Calculated properties

orthorhombic Ta$_2$WMo$_2$ (Fmmm) by EAM (force field) => lowest optical phonon at the zone centre (negative if imaginary) 63.75 cm⁻¹
TiVGe2Si2 (F222), (110) surface, 6.3 Å film by DFT-PBE => mean distance to the nearest neighbour 2.453 Å, distance between the film's outermost nuclei 5.923 Å, shortest distance between two atoms 2.400 Å